Simulation summary

Calculations on monoclinic Al3Cr4Sc2C3 (space group No. 12) (no spin) with r2SCAN meta-GGA yield a formation enthalpy of -0.36 eV/atom.
With DFT (PBE), we obtain for Li2EuCu2Ge2 (space group R-3m) a formation enthalpy of -0.39 eV/atom.
Calculations on CsCdSb (space group P4/nmm) with r2SCAN meta-GGA yield a net spin moment of 0.00 μ_B/atom.
Calculations on orthorhombic Ga2InLa2 (space group No. 47) with r2SCAN meta-GGA yield a ρ of 6.56 g cm⁻³, a decomposition energy ΔE_d (compound minus competing phases) of 26 meV atom⁻¹, a cohesive energy per atom of 3.91 eV/atom and a DOS at E_F of 0.65 per eV per atom.
With r2SCAN meta-GGA, we obtain for TlAg3O3 (space group R-3c) a V/N of 16.6 Å3/atom.
Calculations on Mn3O5 (space group P2/m) with r2SCAN+U yield a site magnetic moment (max.) of 3.22 μB, a saturation magnetic polarisation J_s of 0.00 T and an energetic preference for ferromagnetism over the lowest-lying alternative ordering of -18 meV per magnetic atom.
With HSE06 hybrid DFT, we obtain for tetragonal caesium tetrachlorogallate (space group No. 88) a theoretical smallest direct band-gap energy E_g,dir of 6.05 eV.
Calculations on Ce2Ir6Zn11 (space group R-3m) with DFT (PBE) yield a net spin moment of 0.05 μ_B/atom.
Calculations on Nd3GaN (space group Pm-3m) with DFT (PBE) (remark: 4f moments left out) yield a net spin moment of 0.00 μ_B/atom.
With r2SCAN+rVV10, we obtain for Ti2PbC (space group P63/mmc) a V/N of 15.4 Å3/atom.
Calculations on Cs4PbMnS4 (space group I-4) with DFT (PBE) yield a V/N of 35.5 Å3/atom.
As measured, MnO (Fm-3m) has a Néel temperature of 122 K (bulk). With r2SCAN+U fit to orders, Monte Carlo, we obtain for MnO (space group P-6m2) (transition: Néel) a Néel temperature from energy mapping of 161 K.
In experiments on ScF3 (Pm-3m), the density is 2.5 g/cm³ and the cohesive energy is 5.86 eV per atom (heats of formation). Calculations on tetragonal scandium trifluoride (space group No. 82) with r2SCAN meta-GGA yield a ρ of 4.16 g cm⁻³ and a cohesive energy per atom of 5.77 eV/atom.
With r2SCAN+rVV10, we obtain for hexagonal NbNaS2 (space group No. 194) a net spin moment of 0.00 μ_B/atom.
Calculations on orthorhombic NbRuK2O6 (space group No. 74) with a study of an altermagnet's splitting in HSE06 (with PBEsol's k-mesh correction) (remark: from a coarse k-mesh) yield an average altermagnetic splitting ⟨ΔE⟩ from HSE06 of 0.045 eV.
Calculations on monoclinic Mn3KO6 (space group No. 12) with r2SCAN meta-GGA yield a V/N of 11.8 Å3/atom.